{"compound": "MnSe", "space_group": "R-3m", "method": "PBE", "highest Γ-point phonon frequency of the simulation cell [cm^-1]": 169.0, "largest local spin magnetic moment μ_spin [μB]": 4.164}
{"compound": "trigonal Te", "experiment": "band gap = 0.33 eV (0 K)", "method": "PBE+D3", "remark": "doubtful: the gap is so narrow that the bands may be crossed or inverted", "calculated band-gap energy [eV]": 0.1}
{"compound": "Sr2HfTiO6", "space_group": "Pmm2", "system": "-1% uniaxial strain along [010]", "method": "SevenNet-l3i5+D3(BJ) (machine-learned potential)", "cell volume per atom [Å³ per atom]": 13}
{"compound": "Ba2SrWO6", "space_group": "R-3", "method": "PBEsol", "heat of formation [eV per atom]": -2.9}
{"compound": "FePtCo6", "space_group": "P4/mmm", "method": "EAM (force field)", "remark": "without LO-TO splitting", "ω_max(Γ) [cm^-1]": 303}
{"compound": "SnSi11", "space_group": "C2", "system": "same cell size and shape as GeSi11", "method": "LDA", "calculated band-gap energy [eV]": 0.3}
{"compound": "Pt3Pd5", "space_group": "Cmm2", "system": "+2% isotropic strain within the (001) plane", "method": "PBEsol", "cell volume per atom [Å³ per atom]": 15}
{"compound": "DyY2O4Cl", "space_group": "P4/mmm", "method": "PBE", "cell volume per atom [Å³ per atom]": 17}